Calculated properties

We ran rMGGAC on LiSr2NS [P4/mmm] (on the lattice of LiCa2NS) (remark: doubtful: so small a gap may close between the k-points) and found that its median energy of optical transitions is 5.772 eV. When NaBC [P6_3/mmc] is calculated with HSE06+BSE, the median energy of optical transitions is 3.202 eV. When NaAuF2 [P6_3/mmc] (on the lattice of NaAgF2) is calculated with r2SCAN, the median energy of optical transitions is 6.264 eV. When MgHfIrAl [F-43m] is calculated with HSE06+BSE, the median energy of optical transitions is 3.726 eV.